First-principles data

We ran MACE-MPA-0 (machine-learned potential) on Li2Ca2PAs (P-6m2) and found that its heat of formation is -1.01 eV atom⁻¹. We ran r²SCAN on B5N3P2 (Imm2) and found that its heat of formation is -0.58 eV atom⁻¹. We ran AM05 on LaPdZn2Al (Imm2) (remark: doubtful: it includes the strain energy of another functional's geometry) and found that its heat of formation is -0.49 eV atom⁻¹. We ran LDA on MgAs2 (Pna21) (remark: doubtful: it includes the strain energy of another functional's geometry) and found that its heat of formation is -0.24 eV atom⁻¹. When Ga2Al5P4Bi3 (R3m) is calculated with r2SCAN+D3(BJ) (remark: doubtful: it includes the strain energy of another functional's geometry), the heat of formation is -0.24 eV atom⁻¹. We ran mBEEF on SrGaPO (P3m1) and found that its heat of formation is -1.77 eV atom⁻¹. When TaNiP (P63/mmc) is calculated with HSE06, the heat of formation is -0.77 eV atom⁻¹. When NbAu (Pmma) is calculated with SevenNet-0 (machine-learned potential), the heat of formation is -0.11 eV atom⁻¹.